Formula & System & Theory & Remark & Result \\
\hline
dissociation of adsorbed SiH2Br2 into adsorbed SiHBr2 and adsorbed H on the Si-terminated (021) surface of C49-TiSi2 (indexed with a < c < b) & - & rev-vdW-DF2 & not checked against measurements & reaction energy (each species adsorbed separately) -1.05 eV \\
amorphous SiO2 film surface with an areal OH density of 4.1/nm² & reaction [C4H9O3P]H* + MoOCl4 → [C4H9O3P]MoOCl3* + HCl at a full inhibitor layer of butylphosphonic acid (bound by BuPO3H2 + OH* → PC4H10O3* + H2O; 3.4 per nm²), less one molecule per cell,, in-plane cell area 1.45 nm² & rev-vdW-DF2//r²SCAN+rVV10 & not checked against measurements; a chelated product may be lower; one patch of a glass that a learned potential made; the slab has a lower form & reaction energy (from the separated reactants to the separated products) 0.79 eV \\
*NH3 → *NH2 + *H over W(110) & - & r²SCAN+rVV10//rev-vdW-DF2 & not checked against measurements & reaction energy (each species adsorbed separately) -1.01 eV \\
reaction N2* → 2 N* on Si-terminated ZrSi2(021) (axes c < a < b) & - & RPBE//rev-vdW-DF2 & not checked against measurements & reaction energy (each species adsorbed separately) -1.50 eV \\
amorphous HfO2 film surface with an areal OH density of 6.7/nm² & reaction O-H* + HfCp(NMe2)3 → O-Hf(C5H5)(NMe2)2* + HNMe2 (HfCp(NMe2)3 = (cyclopentadienyl)tris(dimethylamido)hafnium) at a full inhibitor layer of ethanethiol (bound by EtSH + OH* → C2H5S* + H2O; 3.3 per nm²), less one molecule per cell,, in-plane cell area 1.19 nm² & HSE06-D3(BJ)//r²SCAN+rVV10 & not checked against measurements; one patch of a glass that a learned potential made & reaction energy (from the separated reactants to the separated products) -1.44 eV \\
surface reaction CH3C(CH)OH(ads) + O(ads) → CH3C(C)OH(ads) + OH(ads) on Ru(0001) & - & rev-vdW-DF2 & not checked against measurements & reaction energy (each species adsorbed separately) 0.27 eV \\
Mo–ring bond cleavage in Mo(cyclo[CCHCHCHCH])(CH2CHCH2)(CO)2* on Mo(321) to give adsorbed Mo(CH2CHCH2)(CO)2 and adsorbed cyclo[CCHCHCHCH] & - & r²SCAN+rVV10//rev-vdW-DF2 & this method puts whole depositions too far uphill & reaction energy (each species adsorbed separately) -0.90 eV \\
the reaction CCHO* → HCO* + C* on Ir(111) & - & r²SCAN+rVV10//rev-vdW-DF2 & not checked against measurements & reaction energy (each species adsorbed separately) -0.31 eV \\
the reaction ScCp2Cl* + AlCl3* → ScCp2* + AlCl4* on Al/Sc-terminated Al3Sc(111) & - & optB88-vdW//rev-vdW-DF2 & this method puts whole depositions too far uphill & reaction energy (each species adsorbed separately) 0.67 eV \\
Hf2Si2O5N2 with an amorphous structure & reaction Si-O + H2O → Si-OH + H-O of one molecule with one Si-O bond, one site selected for a low TS, d(Si–O) = 1.64 Å, neighbors: 3 O + 1 N (attacked Si), 1 Si + 2 Hf (leaving O), angles to the bond at O = 90°, 138° & r²SCAN on r²SCAN+rVV10 geometries & the same calculation in r2SCAN+rVV10 missed its lab check on reaction energies; a learned potential made the glass; other bonds change too; the search is unsure in glasses with a metal; the attacked bond doesn't fully break & reaction energy (from the free gas and the empty glass, negative if favourable) -0.23 eV \\
amorphous Si3N4 surface with 4.3 NH2 nm⁻² and 4.3 NH nm⁻² & reaction N-H* + Ru(cymene)(chd) → N-Ru(cymene)(chd·H)* (Ru(cymene)(chd) = (1,3-cyclohexadiene)(p-cymene)ruthenium) at a full inhibitor layer of acetylacetone (enol) (bound by Hacac + NH2* → C5H7O2* + NH3; 3.4 per nm²), less one molecule per cell,, in-plane cell area 1.16 nm² & r²SCAN+rVV10 & not checked against measurements; a spectator ligand has slipped on or left its metal; its edge-sharing tetrahedra may be unusually reactive; one patch of a glass that a learned potential made; other bonds change too; the slab has a lower form & reaction energy (from the separated reactants to the adsorbed products) 0.76 eV \\
HI* → H* + I* on Al/Ir-terminated IrAl(110) & - & r²SCAN+rVV10//rev-vdW-DF2 & not checked against measurements & reaction energy (each species adsorbed separately) -1.97 eV \\
reaction Ru(Me-amd)2* → Ru(CH3NC(CH3)NCH2)(Me-amd)* + H* on Ru/Si-terminated CsCl-type RuSi(110) & Me-amd: N,N'-dimethylacetamidinate & optB88-vdW//rev-vdW-DF2 & this method puts whole depositions too far uphill & reaction energy (each species adsorbed separately) 0.74 eV \\
Cu2O(100) surface bearing 5.6 bridging OH groups per nm², representing the native oxide of copper & reaction [C4H9S]* + MoCl5 → Cl* + [C4H9S]MoCl4 at a full inhibitor layer of butanethiol (bound by BuSH + OH* → C4H9S* + H2O; 5.6 per nm²), less one molecule per cell,, in-plane cell area 1.43 nm² & optB88-vdW//r²SCAN+rVV10 & not checked against measurements & reaction energy (from the separated reactants to the separated products) 0.23 eV \\
the reaction TiCpCl3* → TiCl3* + (Cp)* on Si-terminated TiSi(210) (axes b < c < a) & - & rev-vdW-DF2 & this method puts whole depositions too far uphill & reaction energy (each species adsorbed separately) -0.35 eV \\
otherwise H-passivated Si(001)-2×1 surface & reaction BCl3(g) → BCl2* + Cl* (dissociative adsorption; BCl2 goes to the Ge atom and Cl to the Si atom) at neighbouring atoms of two dimers in one row (bare Si and bare Ge), in-plane supercell area 2.36 nm² & HSE06-D3(BJ)//r²SCAN+rVV10 & not checked against measurements & reaction energy (from the separated reactants to the product) -2.44 eV \\
reaction SiC* → C* + Si* on Si-terminated NiSi2(111) & - & RPBE//rev-vdW-DF2 & not checked against measurements & reaction energy (each species adsorbed separately) 0.01 eV \\
bare TiN(100) & reaction [CH3S]* + Ru(EtCp)2 → EtCp* + [CH3S]Ru(EtCp) (Ru(EtCp)2 = bis(ethylcyclopentadienyl)ruthenium) at a full inhibitor layer of methanethiol (bound by MeSH → CH3S* + ½ H2; 6.2 per nm²), less one molecule per cell,, 1.78 nm² cell & optB88-vdW//r²SCAN+rVV10 & not checked against measurements & reaction energy (from the separated reactants to the separated products) 3.71 eV \\
dissociation of cyclic CH(SiCl2)CHCHCHCH* into (Cp)* + SiCl2* on Ni/Si-terminated NiSi(111) & - & RPBE//rev-vdW-DF2 & not checked against measurements & reaction energy (each species adsorbed separately) -0.50 eV \\
4H-SiC (000-1) surface with the remaining sites H-covered & reaction PH2* → PH* + H* (decomposition of an adsorbed fragment; the group's H moves to a surface C atom that is two bonds from its site) at two neighbouring top atoms (C-PH2 and bare C), in-plane supercell area 0.98 nm² & RPBE//r²SCAN+rVV10 & not checked against measurements & reaction energy -0.94 eV \\
surface reaction CH2N* → CH2* + N* on the Si-terminated PtSi(011) surface (axes b < a < c) & - & optB88-vdW//rev-vdW-DF2 & not checked against measurements; the surface itself rearranges & reaction energy (each species adsorbed separately) 1.17 eV \\
the reaction RuCl(CO)3* → Ru(CO)3* + Cl* on Al-terminated RuAl(100) & - & r²SCAN+rVV10//rev-vdW-DF2 & this method puts whole depositions too far uphill & reaction energy (each species adsorbed separately) -1.23 eV \\
dissociation step cyclo[CH(SiCl3)CHCHCHCH]_ads → Cp_ads + SiCl3_ads on a tetragonal MoSi2(112) slab terminated by Si & - & rev-vdW-DF2 & not checked against measurements; the surface itself rearranges & reaction energy (each species adsorbed separately) -0.08 eV \\
reaction Si(CH3)3(N(C(CH3)(NCH(CH3)2))(CH(CH3)2))* → iPr-amd* + Si(CH3)3* on Co(0001) & iPr-amd: N,N'-diisopropylacetamidinate & optB88-vdW//rev-vdW-DF2 & not checked against measurements & reaction energy (each species adsorbed separately) -0.91 eV \\
dissociation of adsorbed HN(CH3)2 into adsorbed N(CH3)2 and H on the Al/Ni-terminated NiAl(110) surface & - & rev-vdW-DF2 & not checked against measurements & reaction energy (each species adsorbed separately) 0.38 eV \\
step in which adsorbed Ta(CH3)3Cl2 and adsorbed SiH3 react to give adsorbed Ta(CH3)3Cl and adsorbed SiH3Cl on Si-terminated TaSi2(10-12) & - & optB88-vdW//rev-vdW-DF2 & this method puts whole depositions too far uphill & reaction energy (each species adsorbed separately) 0.49 eV \\
reaction Ta(CH3)* + H* → Ta* + CH4* on N-terminated ε-TaN(10-11) & - & optB88-vdW//rev-vdW-DF2 & this method puts whole depositions too far uphill & reaction energy (each species adsorbed separately) 1.26 eV \\
*C2H5 → *C2H4 + *H over Cu(111) & - & RPBE//rev-vdW-DF2 & not checked against measurements & reaction energy (each species adsorbed separately) 0.20 eV \\
splitting of chemisorbed CH3CH2CH2C into adsorbed CH3CH2CHC and a hydrogen adatom on Si-terminated Mo3Si(110) & - & rev-vdW-DF2 & not checked against measurements & reaction energy (each species adsorbed separately) 0.18 eV \\
amorphous Si2N2O functionalized with NH2 at 1.7/nm², OH at 3.4/nm² and NH at 3.4/nm² & reaction O-H* + GeH4 → O-GeH3* + H2, in-plane cell area 1.18 nm² & optB88-vdW//r²SCAN+rVV10 & not checked against measurements; its edge-sharing tetrahedra may be unusually reactive; one patch of a glass that a learned potential made; the slab has a lower form & reaction energy (from the separated reactants to the adsorbed products) -0.34 eV; reaction energy (from the separated reactants to the separated products) -0.25 eV; desorption energy of the gaseous product 0.09 eV \\
splitting of chemisorbed HCO into adsorbed CH and an oxygen adatom on Al-terminated Al3Ti(110) & - & rev-vdW-DF2 & not checked against measurements & reaction energy (each species adsorbed separately) -2.01 eV \\
reaction Al(CH3O)* → Al* + CH3O* on Al-terminated Al3Ta(110) & - & RPBE//rev-vdW-DF2 & this method puts whole depositions too far uphill & reaction energy (each species adsorbed separately) -0.36 eV \\